Simulation summary

* β-Si3N4 (P63/m), interstitial Si, net spin 1 μB at charge -1 and 0 μB at charge -2: HISS (remark: such values missed their lab check) relaxation energy (charge -1, from the geometry of charge -2) 1.77 eV, Huang Rhys factor (charge -1, from the geometry of charge -2) 44, effective phonon energy (charge -1, along the -1/-2 configuration coordinate) 37 meV, relaxation energy (charge -2, from the geometry of charge -1) 0.88 eV, Huang Rhys factor (charge -2, from the geometry of charge -1) 22, effective phonon energy (charge -2, along the -1/-2 configuration coordinate) 34 meV
* baddeleyite-type HfO₂, Mo interstitial, total magnetic moment 0 μB for q = +6 and 1 μB for q = +5: HSE (remark: an unsure charge correction; such values missed their lab check) relaxation energy (charge +6, from the geometry of charge +5) 0.87 eV, Huang Rhys factor (charge +6, from the geometry of charge +5) 21, effective phonon energy (charge +6, along the +6/+5 configuration coordinate) 33 meV, relaxation energy (charge +5, from the geometry of charge +6) 0.93 eV, Huang Rhys factor (charge +5, from the geometry of charge +6) 23, effective phonon energy (charge +5, along the +6/+5 configuration coordinate) 34 meV
* InGaZnO4 (P2/m), Os on Ga's site, with its cations ordered, net spin 1 μB at charge +2 and 0 μB at charge +1: r²SCAN (remark: the spin is unsure; such values missed their lab check) relaxation energy (charge +2, from the geometry of charge +1) 0.81 eV, Huang Rhys factor (charge +2, from the geometry of charge +1) 20, effective phonon energy (charge +2, along the +2/+1 configuration coordinate) 33 meV, relaxation energy (charge +1, from the geometry of charge +2) 0.78 eV, Huang Rhys factor (charge +1, from the geometry of charge +2) 20, effective phonon energy (charge +1, along the +2/+1 configuration coordinate) 33 meV
* α-quartz O₂Si (P3₂21, #154), Fe interstitial, spin magnetic moments of 3 and 2 μB in charge states -1 and -2, respectively, metastable in charge state -2: DD-r2SCAN (remark: such values missed their lab check) relaxation energy (charge -1, from the geometry of charge -2) 1.47 eV
* 4H-CSi, Si-site vacancy, k configuration on the Si sublattice, M(q = -2) = 2 μ_B, M(q = -3) = 1 μ_B: r²SCAN (remark: such values missed their lab check) relaxation energy (charge -2, from the geometry of charge -3) 0.29 eV, Huang Rhys factor (charge -2, from the geometry of charge -3) 3.8, effective phonon energy (charge -2, along the -2/-3 configuration coordinate) 64 meV, relaxation energy (charge -3, from the geometry of charge -2) 0.26 eV, Huang Rhys factor (charge -3, from the geometry of charge -2) 3.4, effective phonon energy (charge -3, along the -2/-3 configuration coordinate) 66 meV
* GaN, Ge at the N position, spin magnetic moments of 0 and 1 μB in charge states +5 and +4, respectively, metastable in charge state +4: DD-r2SCAN (remark: it has rearranged away from the named sites; the same atoms are lower as another defect; one charge is never the lowest (negative U); an unsure charge correction; such values missed their lab check) relaxation energy (charge +5, from the geometry of charge +4) 1.30 eV, Huang Rhys factor (charge +5, from the geometry of charge +4) 43, effective phonon energy (charge +5, along the +5/+4 configuration coordinate) 28 meV, relaxation energy (charge +4, from the geometry of charge +5) 1.42 eV, Huang Rhys factor (charge +4, from the geometry of charge +5) 46, effective phonon energy (charge +4, along the +5/+4 configuration coordinate) 29 meV
* Si, Au on a lattice site paired with In on a lattice site, total magnetic moment 2 μB for q = 0 and 1 μB for q = -1: DD-r2SCAN (remark: the spin is unsure; such values missed their lab check) relaxation energy (charge 0, from the geometry of charge -1) 0.13 eV, Huang Rhys factor (charge 0, from the geometry of charge -1) 8.8, effective phonon energy (charge 0, along the 0/-1 configuration coordinate) 14 meV, relaxation energy (charge -1, from the geometry of charge 0) 0.13 eV, Huang Rhys factor (charge -1, from the geometry of charge 0) 9.0, effective phonon energy (charge -1, along the 0/-1 configuration coordinate) 14 meV
* sapphire (Al₂O₃), Co interstitial, total magnetic moment 2 μB for q = +1 and 1 μB for q = 0: HSE (remark: one charge is never the lowest (negative U); such values missed their lab check) relaxation energy (charge +1, from the geometry of charge 0) 2.62 eV, Huang Rhys factor (charge +1, from the geometry of charge 0) 70, effective phonon energy (charge +1, along the +1/0 configuration coordinate) 34 meV, effective phonon energy (charge 0, along the +1/0 configuration coordinate) 29 meV, emission width at 0 K (hole capture at charge 0) 0.72 eV